Calculated properties

Crystal & Case & Theory & Result \\
\hline
second reaction intermediate (IM2) in the aqueous-phase Ga–Sb scission of the GaSb model cluster Ga(OH)$_2$(H$_2$O)-SbH$_2$ by HCl & 3 further explicit waters, etchant at 1 mol/L, its parts already together, a path on which the metal first binds the new group; at this point: with the bond whole and a new group other than water on the metal & B3LYP-D4/C-PCM & Ga-Sb distance (bond to the leaving group) 2.677 Å; Ga-Cl distance (new bond) 2.222 Å; angle between the new bond and the bond to the leaving group 110 degrees \\
second transition state (TS2) in the mechanism by which HBr cleaves the Ga–Sb bond of Ga(OH)$_2$(H$_2$O)-SbH$_2$ (a cluster representing GaSb) in water & 3 further explicit waters, etchant at 1 mol/L, its parts already together, direct path with no adduct; at this point: Ga-Br forms and Ga-Sb breaks & B3LYP-D4/C-PCM & Ga-Sb distance (bond to the leaving group) 2.712 Å; magnitude of the imaginary frequency 30 cm-1; Ga-Br distance (forming bond) 2.741 Å; angle between the forming bond and the bond to the leaving group 83 degrees \\